tetragonal Pb2TeS (space group P4/mmm, No. 123) | DFT-PBEsol | density ρ 7.966 g/cm3 | average distance from each atom to its closest neighbor 3.103 Å | lattice parameter a 4.389 Å | c lattice constant 6.212 Å | average distance from the Pb site to its 6 nearest neighbors 3.104 Å
alpha-zirconium | DFT-PBEsol | density ρ 6.739 g/cm3 | average distance from each atom to its closest neighbor 3.151 Å | lattice parameter a 3.185 Å | c lattice constant 5.119 Å | average distance from the Zr site to its 12 nearest neighbors 3.168 Å [experimental value: density = 6.49 g/cm³ (hexagonal), a = 3.23, c = 5.133 Å (hcp, 298 K)]
trigonal GeBi2Ga2S7 (space group P-3m1, No. 164) | rVV10 | density ρ 5.200 g/cm3 | average distance from each atom to its closest neighbor 2.652 Å | lattice parameter a 3.844 Å | c lattice constant 21.32 Å | average first-shell bond length around the S site 2.735 Å
AlSc4N5 (space group I4/m) | DFT-PBEsol | density ρ 4.318 g/cm3 | average distance from each atom to its closest neighbor 2.154 Å | lattice parameter a 6.938 Å | c lattice constant 4.423 Å | average distance from the Al site to its 6 nearest neighbors 2.155 Å
tetragonal TiLi4H4 (space group I4/m, No. 87) | DFT-PBEsol | density ρ 1.513 g/cm3 | lattice parameter a 6.799 Å | average distance from the Ti site to its 4 nearest neighbors 1.957 Å
tetragonal MoOS (space group P4/nmm, No. 129) | DFT-PBEsol | density ρ 5.816 g/cm3 | average distance from each atom to its closest neighbor 2.238 Å | lattice parameter a 3.201 Å | c lattice constant 8.027 Å | average distance from the Mo site to its 4 nearest neighbors 2.073 Å
tetragonal Cd5OSe4 (space group I4/mmm, No. 139) | DFT-PBEsol | density ρ 7.118 g/cm3 | average distance from each atom to its closest neighbor 2.554 Å | lattice parameter a 3.906 Å | c lattice constant 27.33 Å | average first-shell bond length around the Cd site 2.717 Å
hexagonal SnTaSe4 (space group P-6m2, No. 187) | PBE+D3(BJ) | density ρ 7.483 g/cm3 | average distance from each atom to its closest neighbor 2.675 Å | lattice parameter a 3.581 Å | c lattice constant 12.30 Å | average distance from the Sn site to its 6 nearest neighbors 2.722 Å
tetragonal Ga3P2Sb (space group I-4m2, No. 119) | DFT-PBEsol | density ρ 4.793 g/cm3 | average distance from each atom to its closest neighbor 2.423 Å | lattice parameter a 4.005 Å | c lattice constant 16.97 Å | average distance from the P site to its 4 nearest neighbors 2.392 Å
tetragonal caesium lead fluoride (CsPbF3) (space group I4/mcm, No. 140) | DFT-PBE | density ρ 5.697 g/cm3 | average distance from each atom to its closest neighbor 2.602 Å | lattice parameter a 6.854 Å | c lattice constant 9.856 Å | minimum Pb–neighbor distance d_min 2.464 Å [experimental value: CsPbF3 (Pm-3m): density = 6 g/cm³]
monoclinic In4P2AsSb (space group C2, No. 5) | DFT (r2SCAN) | density ρ 5.208 g/cm3 | average distance from each atom to its closest neighbor 2.616 Å | lattice parameter a 8.653 Å | lattice constant b 24.46 Å | c lattice constant 6.118 Å | interaxial angle β in the conventional cell 135.0 deg
tetragonal Hf2PbBaS6 (space group P4/mmm, No. 123) | DFT-PBEsol | density ρ 6.226 g/cm3 | average distance from each atom to its closest neighbor 2.658 Å | lattice parameter a 4.923 Å | c lattice constant 9.835 Å | average distance from the Hf site to its 6 nearest neighbors 2.461 Å
tetragonal Zr2SrBaO6 (space group P4/mmm, No. 123) | DFT-PBE | density ρ 5.620 g/cm3 | average distance from each atom to its closest neighbor 2.267 Å | lattice parameter a 4.205 Å | c lattice constant 8.410 Å | average first-shell bond length around the Zr site 2.100 Å
trigonal BiVCl (space group P3m1, No. 156) | rev-vdW-DF2 | density ρ 7.256 g/cm3 | average distance from each atom to its closest neighbor 2.562 Å | lattice parameter a 3.316 Å | c lattice constant 7.099 Å | average distance from the V site to its 3 nearest neighbors 2.393 Å
trigonal Pt2S3Se (space group P3m1, No. 156) | PBE+D3(BJ) | density ρ 8.180 g/cm3 | average distance from each atom to its closest neighbor 2.416 Å | lattice parameter a 3.595 Å | c lattice constant 10.25 Å | average distance from the Pt site to its 6 nearest neighbors 2.422 Å
cubic NaO3F (space group P213, No. 198) | DFT-PBEsol | density ρ 2.498 g/cm3 | average distance from each atom to its closest neighbor 1.780 Å | lattice parameter a 6.208 Å | average distance from the F site to its 3 nearest neighbors 2.263 Å